Calculated properties

ZnRuP2 [R3m] by PET-MAD-S 1.6 (machine-learned potential) → lowest optical phonon frequency at Γ (imaginary shown as negative) 67.49 cm^-1
Cd4SeTe3 [P3m1] by DFT (PBE) → lowest optical phonon frequency at Γ (imaginary shown as negative) 19.71 cm^-1
TiTaSi₂ (titanium tantalum silicide) [P4/mmm, No. 123] by PET-OMat-S (machine-learned potential) → lowest optical phonon frequency at Γ (imaginary shown as negative) -70.63 cm^-1
AgAlO2 [P63/mmc], +1.5% biaxial strain in the (0001) plane by DFT (PBEsol) → lowest optical phonon frequency at Γ (imaginary shown as negative) 48.87 cm^-1, mean clamped-ion dielectric constant 5.863, static refractive index n(0) averaged over directions 2.421, signed birefringence (nε − nω) -0.169
R8 Si [R-3], at 5 GPa by SCC-DFTB (tight binding) → lowest optical phonon frequency at Γ (imaginary shown as negative) 128.6 cm^-1
Ir₂PtCoSi₄ (iridium platinum cobalt silicide) [Pm, No. 6] by MACE-MPA-0 (machine-learned potential) → lowest optical phonon frequency at Γ (imaginary shown as negative) 72.48 cm^-1
Al2SbAs [P-4m2] by r2SCAN meta-GGA → lowest optical phonon frequency at Γ (imaginary shown as negative) 87.66 cm^-1
cubic perovskite PbSnO3 [Pm-3m] by LAK → lowest optical phonon frequency at Γ (imaginary shown as negative) -103.6 cm^-1